First-principles data

* fergusonite gadolinium niobate, (010) surface plane, 16.5 Å film: r²SCAN surface energy per unit area 1.23 J/m^2
* Fe4Ni5 [No. 139], (100) surface plane, 3.8 Å film: MACE-MPA-0 (machine-learned potential) surface energy per unit area 2.38 J/m^2
* SrPd5Bi2 [No. 71], (001) surface plane, 11.5 Å film: HSE06 (remark: doubtful: it includes the strain energy of another functional's geometry) surface energy per unit area 0.94 J/m^2
* Sc4IrCu2Zn [R-3m], (10-10) surface, 4.0 Å film: rev-vdW-DF2 (remark: doubtful: it includes the strain energy of another functional's geometry) surface energy per unit area 1.64 J/m^2
* rock-salt tin arsenide, (110) surface plane, 4.0 Å film: r2SCAN+rVV10 (remark: doubtful: it includes the strain energy of another functional's geometry) surface energy per unit area 0.55 J/m^2
* ordered Cs0.5K0.5C [No. 62], (010) surface plane, 5.9 Å film: r2SCAN+SOC (remark: doubtful: it includes the strain energy of another functional's geometry) surface energy per unit area 0.25 J/m^2
* MgRh3In2 [No. 164], (10-10) surface plane, 15.5 Å film: r²SCAN surface energy per unit area 1.92 J/m^2
* Zr6CN2 [No. 162], (10-10) surface plane, 9.8 Å film: HSE06 (remark: doubtful: it includes the strain energy of another functional's geometry) surface energy per unit area 2.00 J/m^2